Simulation summary

r²SCAN predicts that Bi2Sn2CaBa3 (space group Fmmm) (remark: doubtful: the cell and its end members may not have kept one structure) has an energy relative to the composition-weighted average of Ca2SnBi and Ba2SnBi in their P4/mmm forms of 42.60 meV per atom.